Calculated properties

Task: estimate the DFT (r2SCAN) result for a tetragonal intermetallic Mn2FeAl3(110) slab [P4/mmm].
Answer: work function Φ 4.53 eV

Q: What does DFT (r2SCAN) give for the (010) surface of Ti6Ge5 [Ibam]?
A: The work function Φ is 4.45 eV.

Q: What does DFT (r2SCAN) give for a tetragonal intermetallic Sc2Mg2Co(001) slab [I4/mmm]?
A: The work function Φ is 3.16 eV.

Task: estimate the DFT (r2SCAN) result for a (10-13)-oriented surface of trigonal scandium zirconium nitride (ScZr2N3) [P-3m1].
Answer: work function Φ 2.28 eV

Task: estimate the DFT (r2SCAN) result for a monoclinic intermetallic Ni4Pt5(001) slab [C2/m].
Answer: work function Φ 4.80 eV

Task: estimate the DFT (r2SCAN) result for the (110) surface of FeZn [P4/mmm].
Answer: work function Φ 4.37 eV

Q: What does DFT (r2SCAN) give for a (10-13)-oriented surface of hexagonal zirconium tantalum boride (ZrTa2B6) [P6/mmm]?
A: The work function Φ is 4.32 eV.

Q: What does DFT (PBEsol) give for the (11-21) surface of Th2NbB6C3 [P6/mmm]?
A: The work function Φ is 3.78 eV.

Task: estimate the DFT (r2SCAN) result for a (210)-oriented surface of orthorhombic iron beryllium boride (FeBeB) [Pnma].
Answer: work function Φ 5.09 eV

Task: estimate the DFT (r2SCAN) result for a (103)-oriented surface of tetragonal neodymium iron germanide (NdFe2Ge2) [I4/mmm].
Answer: work function Φ 3.87 eV

Task: estimate the DFT (r2SCAN) result for the (100) surface of Co25Al4 [I-43m].
Answer: work function Φ 4.57 eV

Task: estimate the DFT (r2SCAN) result for a tetragonal intermetallic Sm3Mg2Al(110) slab [P4/mmm].
Answer: work function Φ 3.49 eV